Computed values

1. AlCl2I (C2/m, no. 12), on the lattice of GaCl2I: LDA theoretical Eg 3.45 eV
2. YScIn2N4 (C2/m, no. 12), -2.4% biaxial strain in the (001) plane: HSE06 theoretical Eg 3.11 eV